Calculated properties

Within r2SCAN+rVV10, one NO molecule in methylated silica glass (SiCOH) with three Si atoms for every two methyl groups (simulation cell Si$_{27}$C$_{18}$O$_{45}$H$_{54}$) (at the bottleneck of one simulation cell, centered 1.68 Å from the nearest atom of the unperturbed glass, shortest guest–host contact N···H 2.51 Å) (remark: not checked against measurements; the glass is a bond-switching model; the search can miss sites where the gas takes an electron or reacts; one of the path's saddles is unconfirmed, so the barrier may be too low; the top is approximate, as no saddle converged) is found to have an energy barrier for permeation from the gas phase to the highest saddle point on the most favourable path through the glass of -0.03 eV, a diffusion barrier (highest point on the lowest-barrier path through the glass, relative to the lowest-energy site) of 0.30 eV and a ZPVE contribution to the permeation energy barrier of 0.02 eV. Within DFT-r2SCAN, an O atom (bonded to 2 In, 1 Ga and 1 Zn; 2.64 Å from the defect) at an O vacancy holding one H (charge -1; as H on metal; the missing O was bonded to 3 In and 1 Zn; nearest metals Zn at 1.7 Å, In at 2.0 Å, In at 2.3 Å, In at 2.3 Å and Zn at 3.0 Å) in amorphous InGaZnO4 (remark: such values missed their lab check; a learned potential made the glass; it may ionize in a larger cell; metals trap two of the electrons, and in HSE06 such forms are almost never as stable as charge +1) is found to have a ¹⁷O quadrupole coupling constant (C_Q) of 3.60 MHz and a quadrupolar asymmetry parameter η$_{Q}$ of 0.89.